According to DFT-r2SCAN, the (011) surface of Ba2Zn2ClF7 (P21/m) has a specific surface energy of 0.52 J/m2. At the DFT-r2SCAN level, the Sc4TiTaMo4C10 (10-13) surface (P-3m1, no. 164) shows a specific surface energy of 2.19 J/m2. At the DFT-r2SCAN level, the (110) surface of TiGeO4 (I41md) shows a specific surface energy of 0.96 J/m2. At the DFT-r2SCAN level, the (0001) surface of Mg-Pd compound Mg2Pd (P6222, no. 180) shows a specific surface energy of 0.93 J/m2. According to DFT-r2SCAN, the Th3P4-type titanium(IV) nitride (3 2 1) surface has a specific surface energy of 1.56 J/m2. At the DFT-PBEsol level, the α-PbO2-type germania (0 0 1) surface shows a specific surface energy of 1.41 J/m2. At the DFT-r2SCAN level, the (1 0 -1) surface of Hf5MoN6 (hafnium molybdenum nitride) (C2/m, no. 12) shows a specific surface energy of 1.49 J/m2. According to DFT-r2SCAN, the (1 1 0) surface of CoRu2B (cobalt ruthenium boride) (Pnma, no. 62) has a specific surface energy of 2.65 J/m2. At the DFT-r2SCAN level, the (001) surface of Tb2Fe17C (C2/m) shows a specific surface energy of 1.91 J/m2. According to DFT-r2SCAN, the (010) surface of Rb2Ag5Au5 (Pmmm) has a specific surface energy of 0.63 J/m2. According to DFT-r2SCAN, the (2 1 1) surface of Ca3Ta2O8 (calcium tantalum oxide) (I41/a, no. 88) has a specific surface energy of 0.84 J/m2. According to DFT-r2SCAN, the pyrite-type platinum diphosphide (2 1 0) surface (Pa-3, no. 205) (remark: may be polar) has a specific surface energy of 1.96 J/m2. At the DFT-r2SCAN level, the (10-12) surface of Na2O2 (P-62m) (remark: may be polar) shows a specific surface energy of 0.80 J/m2. According to r2SCAN+rVV10, the (2 0 -1) surface of InGa2Al2Sb5 (indium gallium aluminum antimonide) (C2, no. 5) has a specific surface energy of 0.68 J/m2. At the r2SCAN+rVV10 level, the (1 0 0) surface of Cs2Sn2Te5 (cesium tin telluride) (C2/c, no. 15) shows a specific surface energy of 0.16 J/m2. At the r2SCAN+U level, the (10-13) surface of CdZnMo3O8 (cadmium zinc molybdenum oxide) (P63mc, no. 186) (remark: may be polar) shows a specific surface energy of 1.25 J/m2.